[PET-MAD-S 1.6 (machine-learned potential)] ZrNbAg6 in Amm2: lowest optical phonon at the zone centre (negative if imaginary) = -36.16 cm⁻¹